DFT results

Ca$_2$N$_2$F (C2/c), ε$_{biax}$ = +1% in the (001) plane
functional: r2SCAN meta-GGA
longest distance from N to its first shell of neighbours: 1.329 Å
strain normal to the (001) plane: -0.585 %

rock-salt KF, ε$_{biax}$ = -0.8% in the (111) plane
functional: HSE06 hybrid DFT
lattice constant a: 5.361 Å
density: 2.505 g/cm³
mean distance to the nearest neighbour: 2.681 Å
shortest distance from F to its first shell of neighbours: 2.681 Å
longest distance from F to its first shell of neighbours: 2.681 Å
strain normal to the (111) plane: 0.685 %
measured: unstrained KF (Fm-3m): density 2.49 g/cm³ (293 K); unstrained KF (NaCl structure, Fm-3m): a = 5.344 Å (298 K)

CuLiNaPS$_4$ (I$\bar{4}$), ε$_{biax}$ = -1.6% in the (001) plane
functional: r2SCAN meta-GGA
strain normal to the (001) plane: 2.913 %

Mg$_2$Si$_2$PSbAs$_2$ (C2), ε$_{biax}$ = -3% in the (001) plane
functional: GGA-PBEsol
remark: doubtful
static dielectric constant: 13.5